{"formula": "PtNi3Al4", "sg": "P4/mmm", "case": "(110) surface, 6.1 Å film", "xc": "PBEsol", "density of states within about 0.2 eV of the Fermi level [states/eV per atom]": 0.440}